Ba2Ag2NpS5 (C2/m), 237Np Mössbauer spectrum; r2SCAN+rVV10; isomer shift (IS) at the Np site relative to NpAl2: 1 mm/s
monoclinic Ca2ScNpN4 (P2/m), 237Np Mössbauer resonance; r²SCAN; isomer shift (IS) at the Np site relative to NpAl2: -33 mm/s
tetragonal Mg3NpN4 (I4/mmm), 237Np Mössbauer resonance; r²SCAN; isomer shift (IS) at the Np site relative to NpAl2: -54 mm/s
monoclinic Rb2U2NpS6 (C2/m), 237Np Mössbauer resonance; r2SCAN+rVV10; isomer shift (IS) at the Np site relative to NpAl2: 19 mm/s
tetragonal NpPtGa5 (P4/mmm), 237Np Mössbauer resonance; r²SCAN; isomer shift (IS) at the Np site relative to NpAl2: 13 mm/s
LiIn2NpCl6 (C2/m), 237Np Mössbauer spectrum; r²SCAN; isomer shift (IS) at the Np site relative to NpAl2: 29 mm/s
monoclinic TlPb2NpCl8 (P2/m), 237Np Mössbauer resonance; r²SCAN; isomer shift (IS) at the Np site relative to NpAl2: 30 mm/s
monoclinic PbGa2NpCl8 (P2/m), 237Np Mössbauer resonance; r2SCAN+rVV10; isomer shift (IS) at the Np site relative to NpAl2: -3 mm/s
tetragonal Cs2BaNp2S7 (I4/mmm), 237Np Mössbauer resonance; r2SCAN+rVV10; isomer shift (IS) at the Np site relative to NpAl2: -22 mm/s
Cs2PbNp3S8 (R3m), 237Np Mössbauer spectrum; r2SCAN+rVV10; isomer shift (IS) at the Np site relative to NpAl2: -3 mm/s
monoclinic Rb2CaNpTe4 (P2/m), 237Np Mössbauer resonance; r2SCAN+rVV10; isomer shift (IS) at the Np site relative to NpAl2: 5 mm/s
orthorhombic KAgNpS3 (Cmcm), 237Np Mössbauer resonance; r²SCAN; isomer shift (IS) at the Np site relative to NpAl2: 2 mm/s
MnNpI6 (P-31m), 237Np Mössbauer spectrum; r2SCAN+rVV10; isomer shift (IS) at the Np site relative to NpAl2: 2 mm/s
rhombohedral Rb2HgNpBr6 (R3), 237Np Mössbauer resonance; r²SCAN; isomer shift (IS) at the Np site relative to NpAl2: -1 mm/s
monoclinic Sr2Ag2NpS5 (C2/m), 237Np Mössbauer resonance; r²SCAN; isomer shift (IS) at the Np site relative to NpAl2: 0.00 mm/s
monoclinic RbNiNpSe3 (P21/m), 237Np Mössbauer resonance; r2SCAN+rVV10; isomer shift (IS) at the Np site relative to NpAl2: 11 mm/s
LiNpSeS (R3m), 237Np Mössbauer spectrum; r²SCAN; isomer shift (IS) at the Np site relative to NpAl2: 23 mm/s
monoclinic NaTl2NpS4 (P2/m), 237Np Mössbauer resonance; r2SCAN+rVV10; isomer shift (IS) at the Np site relative to NpAl2: -17 mm/s
monoclinic Ag2Sc2NpS6 (C2/m), 237Np Mössbauer resonance; r²SCAN; isomer shift (IS) at the Np site relative to NpAl2: -2 mm/s
monoclinic Li3NpV2S6 (C2/m), 237Np Mössbauer resonance; r²SCAN; isomer shift (IS) at the Np site relative to NpAl2: -3 mm/s
rhombohedral Pb2HgNpO6 (R3), 237Np Mössbauer resonance; r²SCAN; isomer shift (IS) at the Np site relative to NpAl2: -60 mm/s
Li3NpV2Se6 (P-1), 237Np Mössbauer spectrum; r²SCAN; isomer shift (IS) at the Np site relative to NpAl2: 2 mm/s
monoclinic RbTl2NpCl8 (P2/m), 237Np Mössbauer resonance; r2SCAN+rVV10; isomer shift (IS) at the Np site relative to NpAl2: -7 mm/s
rhombohedral NaLi2NpBr6 (R3), 237Np Mössbauer resonance; r²SCAN; isomer shift (IS) at the Np site relative to NpAl2: 29 mm/s
TlMnNpSe3 (P21/m), 237Np Mössbauer spectrum; r2SCAN+rVV10; isomer shift (IS) at the Np site relative to NpAl2: 20 mm/s
monoclinic NpTe2Br2 (C2/m), 237Np Mössbauer resonance; r2SCAN+rVV10; isomer shift (IS) at the Np site relative to NpAl2: 19 mm/s
monoclinic Rb3NpO4(OH)2·H2O (P21/c), 237Np Mössbauer resonance; r²SCAN; isomer shift (IS) at the Np site relative to NpAl2: -78 mm/s; eQV_zz(Np): -133.87 mm/s; principal component of the electric field gradient at the neptunium site: -68.4 ×10²¹ V/m²; EFG asymmetry parameter η at the Np site: 0.09
trigonal CsInNpF6 (P312), 237Np Mössbauer resonance; r²SCAN; isomer shift (IS) at the Np site relative to NpAl2: -7 mm/s
hexagonal NpAuGa (P63/mmc), 237Np Mössbauer resonance; r²SCAN; isomer shift (IS) at the Np site relative to NpAl2: 14 mm/s
Li2NpPuN4 (I-4m2), 237Np Mössbauer spectrum; r²SCAN; isomer shift (IS) at the Np site relative to NpAl2: -47 mm/s
Tl2YNpO8 (Cmmm), 237Np Mössbauer spectrum; r²SCAN; isomer shift (IS) at the Np site relative to NpAl2: -80 mm/s
monoclinic CsNp2Se6 (C2/m), 237Np Mössbauer resonance; r2SCAN+rVV10; isomer shift (IS) at the Np site relative to NpAl2: 15 mm/s